[EAM (force field)] tetragonal Fe5Pt3Ni2 (P4/mmm, No. 123), biaxially strained by -4.5% in the (100) plane: elastic strain energy = 30.70 meV/atom, average in-plane stress (tensile positive) = -8.543 GPa
[PET-OMat-S (machine-learned potential)] rhombohedral AlBiFe2O6 (R3, No. 146), uniaxial strain ∥ [0001]: +3%, transverse dimensions constant: elastic strain energy = 6.394 meV/atom, applied uniaxial stress (σ > 0 for tension) = 5.725 GPa